Computed values

HSE gives Cs2NaGaF6 (Fm-3m) a magnetic moment of 0.00 μ_B/atom.
r2SCAN+U+rVV10 gives Br3MnMoTe (Cmc21, No. 36) a formation energy of -0.64 eV atom⁻¹.
r²SCAN predicts that α-FeO4S has a current spin polarization along the optimal direction of 0.0 %, a maximal altermagnetic spin-splitting energy of 0.00 eV, an average AM spin splitting of 0.000 eV and an energy gain of the most stable altermagnetic configuration over the lowest non-altermagnetic one of -3.9 meV per magnetic atom.
GGA-PBE predicts that Ba3Y2Sc2O9 (R-3) has a theoretical density of 5.39 g cm⁻³, a formation energy ΔE_cp relative to the most competing phases of -9 meV atom⁻¹ and a cohesion energy of 6.36 eV atom⁻¹.
r²SCAN predicts that RbLiBr2 (Cmcm) has a theoretical density of 3.31 g cm⁻³, a formation energy ΔE_cp relative to the most competing phases of -5 meV atom⁻¹ and a cohesion energy of 3.12 eV atom⁻¹.
r2SCAN+U predicts that Co2F7Fr (P4/mmm, No. 123) has an atomic volume of 15.6 Å3/atom.
constrained RPA (on PBEsol's bands without spin) predicts that CrF6Rb3 (Fm-3m, No. 225) has a cRPA Hubbard U for the frontier d bands of 6.7 eV, an intra-atomic exchange parameter J_cRPA for the frontier d states of 0.52 eV, a U_cRPA/W for the frontier d states of 55.10 and an energy needed to transfer an electron from one ion to another, normalized by its orbitals' broadening from hopping of 69.52.
HSE predicts that CuGdK2Mo2O10 (P-1, No. 2) has a formation energy of -2.06 eV atom⁻¹.
In the lab, BrCu (F-43m) shows a formation enthalpy of -104.6 kJ/mol (298 K). r2SCAN+D4 predicts that BrCu (P-43n, No. 218) has a formation energy of -0.19 eV atom⁻¹.
r2SCAN linear response, mean field predicts that Li2O3Re (C2/m, No. 12) has a T_N^MFA (linear response) of 1266 K.
r²SCAN predicts that BaIr2O6 (P-31m) has a magnetic moment of 0.00 μ_B/atom.
r²SCAN predicts that Ho5Tl3 (Cmmm, No. 65) has an atomic volume of 28.0 Å3/atom.
GGA-PBEsol predicts that SrNb3O6 (R32) has a theoretical density of 5.54 g cm⁻³ and a Fermi-level density of states of 0.23 per eV per atom.
r2SCAN+rVV10 predicts that LaCmBr6 (R3, No. 146) (remark: the magnetic order is undecided) has a maximum magnetic moment on an individual atom of 6.74 μB, a magnetization of 0.27 T and a FM stabilisation energy against the most favourable competing order of 0.0 meV per magnetic atom.
r2SCAN+U, with Eu²⁺ and U = 5 eV gives Cl5Eu4H3 (P-42m, No. 111) (U: 5, valence: 2) an uppermost filled 4f level position calculated with r2SCAN + Hubbard U of 0.8 eV and a bottom of the unoccupied 4f states (r2SCAN+U) of 11.2 eV.
r²SCAN gives AgAuF4 (C2/m) a theoretical density of 6.93 g cm⁻³, a formation energy ΔE_cp relative to the most competing phases of 16 meV atom⁻¹ and a cohesion energy of 2.91 eV atom⁻¹.